[r2SCAN+rVV10] Mg3Hf3Ir3In2Ga (Imm2, #44): energy of mixing from MgHfIrIn and MgHfIrGa in the F-43m structure = 2.600 meV/atom
[vdW-DF3-opt1] Mg3Hf3Ir3InGa2 (Imm2) (remark: doubtful: it includes the strain energy of another functional's geometry): energy of mixing from MgHfIrIn and MgHfIrGa in the F-43m structure = 3.379 meV/atom